H_i near the amorphous-SiO2/β-Ga2O3(010) heterointerface, 2.1 Å into the β-Ga2O3 from interface 2, bonded to 1 O at charge +1, bonded to 1 O at charge -1; r2SCAN (remark: one site in one model; one charge is only metastable; the H stays a proton, with its electrons on the stack's own atoms; the same calculation in HSE06 missed its lab check); transition level above valence band of β-Ga2O3 (+1/-1) 3.44 eV
C on O's site with added H near the interface of amorphous Al2O3 on β-Ga2O3(-201), β-Ga2O3, 0.8 Å from interface 1; TASK (remark: one site in one model; the passivant doesn't stay bonded at the defect; the same calculation in HSE06 missed its lab check); transition level above valence band of β-Ga2O3 (+1/-1) 1.76 eV